bare noncrystalline HfO2, tricarbonyl(trimethylenemethane)ruthenium adsorbed on a full inhibitor layer of aniline (bound by aniline → C6H6N* + H*; 1.7 per nm²), less one molecule per cell,, 1.19 nm² cell, gas at 10 Pa by transition-state theory on r²SCAN+rVV10 (remark: not checked against measurements; one patch of a glass that a learned potential made; the reference layer relaxed to a lower form; with estimated vibrations) => log10 of the equilibrium site occupancy (fraction of sites) by the intact molecule at 250 °C, neglecting reactions -3.4